{"compound": "hexagonal La2O3", "system": "fluorine-vacancy pair (FO–VO), charge -2, spin 3/2, on the O site with 6 La at a mean 2.73 Å and the O site with 4 La at a mean 2.39 Å, about Cs symmetry, nucleus: La with 5 O at 2.35 to 3.02 Å and 1 F at 2.91 Å, with the most spin, mean of 2 alike", "method": "PBEsol on HSE06 geometries", "remark": "hardly checked against measurements for such a metal; the ground state is unsure; the orbital term is left out, and may be large; the isotropic part lacks core polarization", "isotropic HFCC for lanthanum-139 [MHz]": 37.1, "anisotropic ¹³⁹La hyperfine coupling constant b (A∥ = a + 2b) [MHz]": 2.50}